LDA gives CsAuTeSe2 (space group #15) a computed electronic band gap of 1.1 eV.
TASK predicts that a (001)-oriented film of Ti3Zn2O (~8 Å thick, indexed on the ordered crystal's axes) has a computed electronic band gap of 0.0 eV.
BLYP predicts that LaIrGa3 (space group #107) has a computed electronic band gap of 0.0 eV.
HSE gives the (010) facet of WRu6Al5 (space group #65) (6.3 Å thick film) a computed electronic band gap of 0.0 eV.
HSE predicts that the (110) facet of TiTa4Mo5 (space group #123) (4.5 Å thick film) has a computed electronic band gap of 0.0 eV.
HSE12s predicts that the (10-11) facet of Pt2Ag3 (space group #166) (7.2 Å thick film) has a computed electronic band gap of 0.0 eV.
DD-r2SCANH predicts that BSeS (space group P-1) has a computed electronic band gap of 3.6 eV.
GGA-PBEsol predicts that Ta3V3SiGe2 (space group #189) has a computed electronic band gap of 0.0 eV.
r²SCAN predicts that MnSn (space group #191) has a computed electronic band gap of 0.0 eV.
HSE gives the (100) surface of Y2ScIn2 (space group P4/mbm) (7.8 Å film) a computed electronic band gap of 0.0 eV.
r²SCAN predicts that ordered Ag2HgSi0.5Ge0.5Se2Te2 (space group #5) has a computed electronic band gap of 0.4 eV.
GGA-PBEsol gives RhAg5Au3 (space group #44) a computed electronic band gap of 0.0 eV.
HSE12s gives a (10-10) film of Co2Ni2Cu (about 8 Å thick (on the ordered crystal's own axes)) a computed electronic band gap of 0.0 eV.
HSE predicts that the (001) surface of Ti3VC3 (space group Cmcm) (6.5 Å film) has a computed electronic band gap of 0.0 eV.
r2SCAN+D3(BJ) predicts that Cu2HPS4 (space group #1) has a computed electronic band gap of 1.6 eV.
HSE predicts that the (001) facet of HfAg (space group #129) (19.6 Å thick film) has a computed electronic band gap of 0.0 eV.